compound	space group	theory	atomic volume [Å^3/atom]
Cd$_2$Mg$_3$ZnSe$_6$	P1	r2SCAN0	26.2